Calculated properties

bare TiN(100) against amorphous Al<sub>2</sub>O<sub>3</sub> terminated by 7.2 OH per nm², initial uptake of bis(tert-butylimido)bis(dimethylamido)molybdenum after the inhibitor bis(dimethylamino)dimethylsilane (100 Pa; a full layer wherever it stays), precursor at 10 Pa | transition-state theory on r2SCAN+rVV10 (no better than guessing on published processes) (remark: this method missed its lab check on sticking probabilities; first steps on ideal surfaces, not a film's selectivity; one patch of a glass that a learned potential made; the limits are for a further step that takes 1 s or no time; the slab has a lower form; this approach missed its lab check on selectivity; uptake on TiN(100) may be too low) | lower-bound log₁₀ uptake-rate ratio, TiN(100)/Al<sub>2</sub>O<sub>3</sub>, at 150 °C -3.8 | upper-bound log10 uptake-rate ratio TiN(100)/Al<sub>2</sub>O<sub>3</sub> at 150 °C -1.3